{"compound": "orthorhombic Y3GaSi3", "space_group": "Imm2, No. 44", "method": "r2SCAN", "energy of formation [eV/atom]": -0.81}
{"compound": "trigonal platinum ditelluride", "space_group": "P-3m1, No. 164", "method": "r2SCAN", "net moment [μB/atom]": 0.00}